Crystal	Space group	Method	Pd 4d projected DOS at the Fermi level (states/eV per Pd atom)	Zn 3d projected DOS at the Fermi level (states/eV per Zn atom)
Pd3Zn	Pm-3m	r2SCAN	1.11	0.015